Q: What does r2SCAN give for tetragonal MgZrIn$_{2}$(001) in I4/mmm, tetragonal?
A: The adsorption energy of whole H2 in r2SCAN is -0.37 eV.

Q: What does r2SCAN give for AlB2-type CaSi$_{2}$(10$\bar{1}$1) in P6/mmm, hexagonal?
A: The adsorption energy of whole H2 in r2SCAN is -0.11 eV.

Task: estimate the r2SCAN result for the (102) surface of PbYO in P4/nmm.
Answer: adsorption energy of whole H2 in r2SCAN -0.12 eV

Q: What does r2SCAN give for cubic LiZnP(110) in F$\bar{4}$3m, cubic?
A: The adsorption energy of whole H2 in r2SCAN is -0.07 eV.

Q: What does r2SCAN give for pyrite IrO$_{2}$(111)?
A: The adsorption energy of whole H2 in r2SCAN is -0.80 eV.

Task: estimate the r2SCAN result for orthorhombic BaNb$_{2}$O$_{6}$(010) in Pbam, orthorhombic.
Answer: adsorption energy of whole H2 in r2SCAN -0.09 eV

Task: estimate the r2SCAN result for rhombohedral BaCu$_{4}$As$_{2}$(0001) in R$\bar{3}$m, rhombohedral.
Answer: adsorption energy of whole H2 in r2SCAN -0.07 eV

Task: estimate the r2SCAN result for hexagonal Sc$_{4}$GeN$_{3}$(21$\bar{3}$0) in P6$_{3}$/mmc, hexagonal.
Answer: adsorption energy of whole H2 in r2SCAN -0.24 eV